Computed values

## α-Al2O3 (space group R-3c), C on O's site next to La on Al's site, charge -1, spin 1/2, about C1 symmetry
r²SCAN on HSE06 geometries results
total spin population on the Al atoms: 0.02 electrons
total spin population on the C atoms: 0.74 electrons
total spin population on the La atoms: 0.10 electrons
total spin population on the O atoms: 0.14 electrons

## AlN, Al-site K (KAl), defect charge +1, electron spin 3/2, point symmetry close to C_3v
r²SCAN on HSE06 geometries results
remark: a state with opposed spins is lower; the ground state is unsure
total spin population on the Al atoms: -0.01 electrons
total spin population on the K atoms: 0.13 electrons
total spin population on the N atoms: 2.87 electrons